First-principles data

Formula & Space group & Theory & Bulk modulus [GPa] \\
\hline
Bi₃SbO₂Se₄ & #8 & GGA-PBEsol & 45 \\
Pb7S3Se4 & R3m & PET-OMAD-S (machine-learned potential) & 50 \\
ordered YZnAl₂Si₀.₅Ge₀.₅ & #38 & PET-OMat-S (machine-learned potential) & 77 \\
Cu7Ge & Fm-3m & HSE12s & 117 \\
ordered LiGaS₁.₅Se₀.₅ & #5 & PET-OMat-S+D3(BJ) (machine-learned potential) & 47 \\
NbMo₂C₂ & #166 & GGA-PBEsol & 297 \\
Ca₂N₂Cl & #15 & GGA-PBEsol & 56 \\
Ti5Ir & P4/mmm & PET-OMAD-S (machine-learned potential) & 123 \\
LaYPtCu & #38 & GGA-PBEsol & 81 \\
HgAl₂Se₂Te₂ & #5 & GGA-PBEsol & 33 \\
CoNiGeSi & #31 & GGA-PBEsol & 183 \\
Cs2Se2O5 & P1 & SevenNet-l3i5 (machine-learned potential) & 9 \\
K₂CaTe₂ & #72 & PET-OMAD-S+D3(BJ) (machine-learned potential) & 17 \\
W₂SiP & #99 & HSE & 263 \\
ordered Pt₃Si₀.₅Ge₁.₅ & #12 & PET-OMat-S (machine-learned potential) & 172 \\
ScTiAl₆ & #225 & r²SCAN & 105 \\